DFT results

When a neutral Rh monovacancy in hexagonal Ta4Rh3 [P6/mmm, hexagonal] (cell size N_atoms = 28) is calculated with DFT-PBEsol, the near-Fermi-level density of states (DOS, window half-width ≈ 0.4 eV) is 0.797 states/eV per atom.
When a neutral In-on-Ga antisite (site 2 of 2) in triclinic In2Ga2Al3P7 [P1, triclinic] (28-atom simulation cell, with respect to the elemental phases) is calculated with SevenNet-0+D3(BJ) (machine-learned potential), the formation energy is 0.51 eV.
When monoclinic Cu4Si2SeS5 [Cm, monoclinic] is calculated with MS2 (remark: doubtful: it includes the strain energy of another functional's geometry), the enthalpy of formation is -0.37 eV per atom.
When a neutral Ga-on-Mo antisite in Hf2MoGa5 [I4/mmm] (32-atom cell) is calculated with SOGGA11, the near-Fermi-level density of states (DOS, window half-width ≈ 0.4 eV) is 0.407 states/eV per atom.
When a neutral Cd monovacancy (site 2 of 3) in orthorhombic Rb2Cd5As4 [Cmcm, orthorhombic] (44-atom simulation cell, with respect to the elemental phases) is calculated with DFT-HSE06, the formation energy is 1.88 eV.
We ran DFT-r2SCAN on Au substituting for Mg in MgHg2Zn2Te5 [I-4m2] (1 in 5) and found that its calculated largest energy gap near the Fermi level is 0.645 eV and its calculated HOMO-LUMO gap is 0.000 eV.
We ran DFT-r2SCAN on the (100) face of tetragonal Nb3Si2 [P4/mbm, tetragonal] (13.4-Å-thick slab) and found that its near-Fermi-level density of states (DOS, window half-width ≈ 0.2 eV) is 0.611 states/eV per atom.
We ran r2SCAN+D3(BJ) on tetragonal GaBSi4P2 [I-4, tetragonal] and found that its ΔH_mix relative to BSi2P (I-42d) and GaSi2P (I-42d) is 64.42 meV atom⁻¹.